Simulation summary

PbAl2ZrO6 (space group P-3m1), (10-10)-oriented surface, 6.0 Å thick by HSEsol => electron affinity 2.7 eV